Computed values

## BiIn3O6 (R3), Ge substituting for In (site 1 of 3), 1 in 9
DFT (PBEsol) results
substitution energy E_sub: 1.10 eV